Computed values

product complex for the gas-phase ligand-exchange reaction Ta(CH3)F4 + Al(CH3)3 → Ta(CH3)2F3 + Al(CH3)2F, in the singlet electronic state; r²SCAN-D4//ωB97X-D3(BJ) (remark: not checked against measurements); enthalpy at 298 K with respect to the infinitely separated reactants -121.5 kJ mol⁻¹
decomposition of adsorbed MoBr4 to adsorbed MoBr3 and adsorbed Br on the silicon-terminated (10-11) face of hexagonal MoSi2; optB88-vdW//rev-vdW-DF2 (remark: this method puts whole depositions too far uphill; the surface itself rearranges); reaction energy for separately adsorbed reactants and products -0.63 eV
bare silicon (111) in the adatom and rest-atom (2×2) reconstruction, Cl atom (bonded to Si of the surface) of reacted SiH2Cl2 (split into ClH2Si (on Si) and Cl (on Si)), adsorbed at an areal density of 0.65/nm²; r²SCAN ΔSCF on r²SCAN+rVV10 geometries (remark: not checked against measurements; the real surface's full reconstruction is left out; other products may be lower); Cl 2p3/2 BE shift (reference: Cl attached to Si in SiH2Cl2 vapor) -2.69 eV; initial-state contribution to the Cl 2p3/2 core-level shift relative to Cl bonded to Si in gas-phase SiH2Cl2 -0.30 eV; screening contribution to the Cl 2p3/2 binding energy shift with respect to Cl bound to Si in gaseous SiH2Cl2 -2.39 eV
homogeneous gas-phase protolytic reaction between Ta(NH2)Cl4 and NH3 producing Ta(NH2)2Cl3 and HCl; PW6B95-D3(BJ)//ωB97X-D3(BJ) (remark: the same calculation in ωB97M-V missed its lab check on transition metals' reaction enthalpies); heat of reaction ΔH at 298 K 48.1 kJ mol⁻¹
loss of one H atom from adsorbed CHOH to the Al/Ru-terminated RuAl(110) surface, leaving COH* and H*; RPBE//rev-vdW-DF2 (remark: not checked against measurements); reaction energy for separately adsorbed reactants and products -0.79 eV
TiAl (space group P4/mmm), L10 structure, in biaxial tension in (110), equal strains in the plane, free along its normal; r²SCAN; M_biaxial (small-strain limit) 232 GPa
SiH2Cl adsorbed on Co/Si-terminated CoSi(100) precovered with 0.6 iPr-dad per nm², 1.56 nm² cell, iPr-dad: 1,4-diisopropyl-1,4-diazabutadiene; rev-vdW-DF2; minimum adsorbate–surface Si–Co distance 2.25 Å; minimum Si(ads)-Si(surf) bond distance 2.69 Å; minimum adsorbate–surface H–Co distance 1.56 Å; minimum adsorbate–surface Cl–Co distance 2.49 Å; d_max(Si-H) within the adsorbate 1.84 Å; d_Si–Cl of the adsorbed species 2.25 Å
an extra Ir atom in amorphous SiOₓ with x = 1.5, charge +1, Fermi level at mid-gap, mean over cells' lowest sites; r²SCAN (remark: not checked against measurements; the glass is a bond-switching model; the glass settled further in some cells); solution energy relative to bulk Ir 1.81 eV; solution energy relative to an isolated Ir atom -5.29 eV